Calculated properties

At the r2SCAN level, Zr impurity at the Σ9 (221)[1-10] symmetric tilt grain boundary in face-centered cubic Cu (lowest-energy site, one solute atom per 0.77 nm²) shows a shortest Zr-Cu distance from the solute of 2.50 Å, a Bader charge of the Zr solute of 1.61 e and a Voronoi volume of the Zr solute of 14.5 Å³.
According to r2SCAN+rVV10, antipolar orthorhombic (Pbca) HfO2 with Y on 12.5% of the cation sites, Si on 6.25% of the cation sites and compensating vacancies on 3.12% of the O sites (stress-free, one quasi-random Hf26Y4Si2O62 cell) has a mean Bader charge of Y of 2.25 e, a mean Bader charge of Hf of 2.72 e, a mean Bader charge of Si of 3.31 e and a mean Bader charge of O of -1.39 e.
At the r2SCAN+rVV10 level, one H atom on free-standing monolayer h-BN with a divacancy (where it lands) shows a harmonic wavenumber of the guest with the sheet held still (highest mode) of 3339 cm-1, a harmonic wavenumber of the guest with the sheet held still (2nd highest mode) of 1192 cm-1 and a harmonic wavenumber of the guest with the sheet held still (3rd highest mode) of 603 cm-1.
According to r2SCAN ΔSCF on r2SCAN+rVV10 geometries, a Si atom (in C4H12NSi; bonded to N and 2 C, and to O of the surface) of the adsorbed product of the step O-H* + SiMe2(NMe2)2 → O-SiMe2(NMe2)* + HNMe2 on hydroxylated α-Al2O3(0001) surface with 15.3 bridging OH groups per nm² (adsorbate coverage of 0.73 per nm²) (remark: its lab check passed, but had no case like this; the product may have lower forms) has a core-level Si 2p3/2 binding energy (from the vacuum level of the adsorbate-free surface, calibrated to one measured line) of 105.40 eV.
At the r2SCAN+rVV10 level, one H2 molecule in non-crystalline HfSiO4 (in the ring of 3 Hf, 2 Si and 5 O forming one cell's limiting constriction, whose centre lies 2.06 Å from the nearest atom of the undistorted network, shortest contact 2.22 Å for H···O) (remark: a learned potential made the glass; the top is approximate, as no saddle converged) shows a length of the hop over the barrier of 5.5 Å, a largest net move of an atom of the glass in the hop over the barrier of 0.1 Å, a barrier of that single hop from its shallower side (at coarser settings) of 0.37 eV and a barrier of that single hop from its deeper side (at coarser settings) of 0.62 eV.
At the PBEsol level, Al-doped rutile TiO2 with 2 Al replacing Ti and 1 O vacancy per 16 formula units (film orientation: (001), biaxial strain: +2%, space group: Cm, configuration: lowest in energy found) (remark: not checked against measurements; the rutile cell can't hold a distortion that may lower it) shows a strain energy relative to the stress-free cell of 22.5 meV per formula unit and a mean in-plane stress (positive if tensile) of 5.6 GPa.
According to one-shot HSE06 on r2SCAN+rVV10 orbitals and geometries, an isolated slab with 5 metal-atom layers built from bulk P21/c ZrO2 in the (-111) orientation (HCl coverage of 1 per 44 Å² on each side) (remark: this method missed its lab check; sensitive to the arrangement of H; the k-mesh can miss a band edge) has an ionisation energy (from the bulk band edge, mean of both faces) of 8.08 eV.
At the RPBE//PBE0-D3(BJ) level, the gas-phase reaction MoOI4 → MoOI3 + I (remark: not checked against measurements) shows a reaction enthalpy at 298 K of 70.1 kJ/mol.
At the r2SCAN on HSE06 geometries level, phosphorus on the silicon site next to interstitial oxygen (P_Si–O_i) in low quartz (SiO2) (charge 0, spin 1/2, about C2 symmetry, nucleus: Si with 4 O at 1.61 Å, 3.39 Å from the atom with the most spin) shows a net spin on the atom (in its Voronoi cell) of 0.000 electrons.
According to r2SCAN+rVV10, the reaction SiHCl3(g) → SiCl3* + H* (dissociative adsorption) at the two atoms of one dimer (bare Ge and bare Ge) on Ge(001)-(2×1):H surface, apart from the reacting sites (periodic surface cell, 2.56 nm²) (remark: not checked against measurements) has an adsorption energy before reaction (negative if bound) of -0.41 eV and a reaction energy (from the separated reactants to the product) of -1.90 eV.
At the ωB97M-V//ωB97X-D3(BJ) level, the gas-phase ion-pair formation e⁻ + RhOBr2 → RhBr2⁺ + O⁻ + e⁻ (remark: not checked against measurements; unsure, as CCSD(T) disagrees; a ground state's spin is unsure) shows a thermochemical threshold energy at 0 K of 11.44 eV.
At the PBE0-D3(BJ) level, gaseous Sn(tBu)4 shows a Sn-C distance (centre to ligand) of 2.216 Å, an intrinsic atomic orbital charge on the central Sn of 0.95 e and a Bader charge on the central Sn of 1.46 e.
At the PBEsol level, amorphous Ru65C35 (melt-quenched) (remark: some light atoms bonded to each other; not fully relaxed; a learned potential made the glass) shows a shortest distance from C to the nearest C of 1.40 Å, a shortest distance from C to the nearest Ru of 1.90 Å and a shortest distance from Ru to the nearest Ru of 2.35 Å.
At the r2SCAN+rVV10 + harmonic transition-state theory on rescaled r2SCAN geometries and vibrations level, P_i migration in NiAl in Pm-3m, #221 (remark: not checked against measurements; most of the impurity would be trapped at vacancies, so a measured diffusivity would be lower) shows a log10 of the diffusivity in m²/s (100 °C) of -9.4, a log10 of the diffusivity in m²/s (400 °C) of -8.5, a log10 of the diffusivity in m²/s (800 °C) of -8.2, an activation energy of diffusion (Arrhenius slope at 400 °C) of 0.14 eV and a log10 of the diffusion prefactor D0 in m²/s (400 °C) of -7.5.
At the scalar-relativistic r2SCAN level, an isolated neutral Ar–Au atom pair (lowest state identified, atoms colliding head-on, vs. initial relative kinetic energy) (remark: not checked against measurements) shows a distance of closest approach (at 1 eV) of 2.163 Å, a distance of closest approach (at 3 eV) of 1.909 Å, a distance of closest approach (at 10 eV) of 1.634 Å, a distance of closest approach (at 30 eV) of 1.378 Å, a distance of closest approach (at 100 eV) of 1.093 Å and a distance of closest approach (at 300 eV) of 0.854 Å.
According to r2SCAN+rVV10, an O atom (bonded to 2 H, and to Si of the surface) of intact adsorbed H2O on bare Si(100), with buckled dimers (p(2×2)) (coverage 0.85 per nm²) has a shortest bond length O-H of 0.97 Å, a longest bond length O-H of 0.98 Å, a bond length O-Si (to the surface) of 1.96 Å and a height above the adsorbate-free surface's top heavy atom of 1.3 Å.
At the PBE0-D3(BJ) level, the gas-phase reaction SiH2(NEt2)2 + H2O → SiH(NEt2)2(OH) + H2 (remark: not checked against measurements; the barrier from the reactants' complex may be much higher) shows an activation enthalpy at 298 K (one step, from separated reactants) of 107.7 kJ/mol and an activation entropy at 298 K and 1 bar (one step, from separated reactants) of -168 J/(mol K).
According to r2SCAN+rVV10, one HF molecule in low-k organosilicate glass (SiCOH) with a 1:3 CH3:Si ratio (Si30C10O55H30 supercell) (at one supercell's bottleneck, with a closest F–H contact of 2.10 Å and its centre 1.83 Å from the nearest atom of the empty host) (remark: not checked against measurements; the glass is a bond-switching model; the gas only turns or shifts at the saddle; a lower path may be missing) has a barrier to permeation (highest point of the easiest path through the glass, relative to the free gas) of -0.13 eV, a barrier to diffusion (highest point of the easiest path through the glass, relative to the lowest site) of 0.39 eV and a zero-point correction to the barrier to permeation of 0.04 eV.
At the RPBE//rev-vdW-DF2 level, an adlayer of EtCp on Ni-terminated δ-Ni2Si(100) (axes b < a < c) (cell cross-section 1.57 nm^2) (remark: not checked against measurements) shows a mean formation energy per adsorbate (0.6 per nm², against CH4(g) and H2(g)) of 7.60 eV, a mean formation energy per adsorbate (1.3 per nm², against CH4(g) and H2(g)) of 7.68 eV, a mean formation energy per adsorbate (1.9 per nm², against CH4(g) and H2(g)) of 7.74 eV, a mean formation energy per adsorbate (2.5 per nm², against CH4(g) and H2(g)) of 8.07 eV and a mean formation energy per adsorbate (3.8 per nm², against CH4(g) and H2(g)) of 8.82 eV.
According to ωB97M-V//ωB97X-D3(BJ), cleavage of free RuClBr3⁺ into RuClBr2 and Br with the charge retained on the Br fragment (remark: not checked against measurements) has a dissociation energy at 0 K of 4.18 eV.
At the harmonic transition-state theory on rev-vdW-DF2 level, the surface reaction Ta(NH)Cl(a) → Ta(NH)(a) + Cl(a) on the N termination of ε-TaN(10-11) (remark: this method missed its lab check on barriers) shows a log10 of the forward rate constant in s⁻¹ (200 °C) of 5.8, a log10 of the forward rate constant in s⁻¹ (300 °C) of 6.9, a log10 of the forward rate constant in s⁻¹ (400 °C) of 7.7 and a log10 of the backward rate constant in s⁻¹ (300 °C, per site at unit coverages) of 9.3.
According to r2SCAN, an interstitial hydrogen atom next to an interstitial hydrogen atom (H_i–H_i) in CaF2 in Fm-3m, #225 (minimum-energy configuration at every charge state) (remark: not checked against measurements) has a relaxation volume (charge 0) of 4.9 Å³, a slope of the formation energy with tensile biaxial strain in the (001) plane (charge 0) of -40 meV/%, a slope of the formation energy with tensile strain under uniaxial stress along [110] (charge 0, minimum over orientations) of -15 meV/% and a slope of the formation energy with tensile strain under uniaxial stress along [110] (charge 0, maximum over orientations) of -6 meV/%.
At the PBEsol on HSE06 geometries level, carbon on the nitrogen site next to an interstitial oxygen atom (C_N–O_i) in beta-Si3N4 in P63/m, #176 (charge 0, spin 1/2, on the N site with 3 Si at a mean 1.74 Å, about Cs symmetry, nucleus: C with 1 O at 1.37 Å and 3 Si at 1.85 to 1.89 Å, part of the defect, 1.37 Å from the atom with the most spin) shows an isotropic ¹³C hyperfine coupling a of -12.3 MHz, an axial ¹³C hyperfine coupling b (A∥ = a + 2b) of 14.8 MHz and a net spin on the atom (in its Voronoi cell) of 0.152 electrons.
At the HSE06 level, a zinc-on-gallium antisite defect next to an interstitial hydrogen atom (Zn_Ga–H_i) in InGaZnO4 in P2/m, #10 (ordered cation arrangement, most stable geometry at each charge q) (remark: not checked against measurements) shows a relaxation volume (charge +1, Fermi level at the valence band top) of 10.2 Å³ and a relaxation volume (charge +1, Fermi level at the conduction band bottom) of 13.9 Å³.